First-principles data

Q: What does r2SCAN meta-GGA give for Li5In4 (space group P-3m1)?
A: The minimum Li–In interatomic distance is 2.86 Å and the NN Li–Li separation is 2.88 Å.

Task: estimate the r²SCAN+U result for Bi4Cu3V2O14 (space group P-1).
Answer: minimum V–O interatomic distance 1.70 Å, minimum Cu–O interatomic distance 1.92 Å and minimum Bi–O interatomic distance 2.23 Å

Task: estimate the r2SCAN meta-GGA result for Sc8AlC4 (space group I4/m).
Answer: minimum Sc–C interatomic distance 2.27 Å and minimum Sc–Al interatomic distance 3.23 Å

Q: What does r2SCAN meta-GGA give for YCm₃(PO₄)₄ (space group Cm)?
A: The minimum P–O interatomic distance is 1.54 Å, the minimum Y–O interatomic distance is 2.34 Å and the dNN(Cm–O) is 2.37 Å.

Task: estimate the r2SCAN meta-GGA result for TaMn₃Ni₁₂ (space group P4/mmm).
Answer: minimum Mn–Ni interatomic distance 2.49 Å, NN Ni–Ni separation 2.51 Å and minimum Ta–Ni interatomic distance 2.53 Å

Task: estimate the r2SCAN meta-GGA result for Rb₂Se₃O₇ (space group P1̄).
Answer: minimum Se–O interatomic distance 1.63 Å and minimum Rb–O interatomic distance 2.81 Å

Task: estimate the r2SCAN meta-GGA result for RbKAgF₄ (space group Cmcm).
Answer: minimum Ag–F interatomic distance 2.14 Å, minimum K–F interatomic distance 2.62 Å and minimum Rb–F interatomic distance 2.67 Å

Task: estimate the r²SCAN+rVV10 result for C₈H₁₄O₅ (space group P2₁).
Answer: minimum H–O interatomic distance 0.97 Å, minimum C–H interatomic distance 1.08 Å and minimum C–O interatomic distance 1.39 Å